| compound | case | method | result |
|---|---|---|---|
| first transition state for cleavage of the Zr–O bond in the ZrO₂ cluster model Zr(OH)₃-OZr(OH)₃ by HF₂⁻ in aqueous solution | 2 further explicit waters, etchant at 1 mol/L, a path on which the metal first binds the new group; at this point: Zr-F forms | B3LYP-D4/C-PCM | Zr-O distance (bond to the leaving group) 1.957 Å; magnitude of the imaginary frequency 100 cm-1; Zr-F distance (forming bond) 3.132 Å; angle between the forming bond and the bond to the leaving group 78 degrees |
| the second intermediate in the aqueous cleavage of the Zr-O bond of Zr(OH)3-OZr(OH)3 (a cluster model of ZrO2) by H2O2 (keeping its O-O bond) | 3 further explicit waters, etchant at 1 mol/L, a path on which the metal first binds the new group; at this point: with the bond whole and a new group other than water on the metal | B3LYP-D4/C-PCM | Zr-O distance (bond to the leaving group) 2.176 Å |